First-principles data

When Al₁₀Ni₂Y [Cmcm, orthorhombic] is calculated with r2SCAN, the plasma energy ħω_p is 3.83 eV, the root mean square (RMS) electron velocity on the Fermi surface is 4.35 ×10⁵ m/s, the product of resistivity and mean free path is 16.1 ×10⁻¹⁶ Ω m², the lowest Drude plasma frequency is 2.95 eV, the largest intraband plasma frequency is 4.35 eV and the resistivity–mean free path product along the best axis is 13.4 ×10⁻¹⁶ Ω m².
We ran r2SCAN on Mg6In2Sn [P42/mnm] and found that its plasma energy ħω_p is 6.15 eV, its root mean square (RMS) electron velocity on the Fermi surface is 9.03 ×10⁵ m/s, its product of resistivity and mean free path is 12.5 ×10⁻¹⁶ Ω m², its lowest Drude plasma frequency is 6.05 eV, its largest intraband plasma frequency is 6.33 eV and its resistivity–mean free path product along the best axis is 11.7 ×10⁻¹⁶ Ω m².